RhO(CH₂CHCH₂)/Rh(211) | rev-vdW-DF2 | shortest bond from adsorbate Rh to surface Rh 2.60 angstrom | shortest C–Rh bond length between adsorbate and surface 2.15 angstrom | shortest H–Rh bond length between adsorbate and surface 1.93 angstrom | shortest O–Rh bond length between adsorbate and surface 2.00 angstrom | carbon–hydrogen bond length in the adsorbate 1.15 angstrom | length of the longest C-C bond within the adsorbed species 1.48 angstrom